Computed values

DFT-HSE06 gives rhombohedral Mg4ZnSe5 in #160 a calculated band gap Eg of 3.05 eV.
DFT-HSE06 gives MgNi2O3 in Immm a calculated band gap Eg of 4.85 eV.
DFT-r2SCAN predicts that tetragonal Zn12Bi in #139 has a calculated band gap Eg of 0.00 eV.
DFT-HSE06 predicts that monoclinic KEu(NH2)3 in #14 has a calculated band gap Eg of 0.71 eV.
DFT-HSE06 gives tetragonal K3BeCl5 in #140 a calculated band gap Eg of 6.68 eV.
DFT-HSE06 predicts that monoclinic YAuSnTe3 in #11 has a calculated band gap Eg of 0.91 eV.
DFT-HSE06 predicts that orthorhombic NbRhTe5 in #63 has a calculated band gap Eg of 0.00 eV.
r2SCAN+rVV10 gives orthorhombic RbNaTiS3 in #63 a calculated band gap Eg of 1.53 eV.
DFT-r2SCAN predicts that La3BeTiS7 in P63 has a calculated band gap Eg of 0.25 eV.
DFT-HSE06 predicts that cubic Cs2LiYF6 in #225 has a calculated band gap Eg of 9.65 eV.
DFT-HSE06 gives Cs2LiLuAs2 in Ibam a calculated band gap Eg of 1.82 eV.
DFT-HSE06 predicts that monoclinic C4H5DyN2O7S in #14 (remark: 4f levels left out) has a calculated band gap Eg of 4.82 eV.
DFT-HSE06 predicts that triclinic Hf2ON2 in #1 has a calculated band gap Eg of 3.42 eV.
DFT-r2SCAN predicts that tetragonal Ti2CrPt2CuAl2 in #115 has a calculated band gap Eg of 0.00 eV.
r2SCAN+rVV10 gives monoclinic CsRb2Na3I6 in #12 a calculated band gap Eg of 4.24 eV.
DFT-HSE06 predicts that In(SeH)Se in Cc has a calculated band gap Eg of 1.57 eV.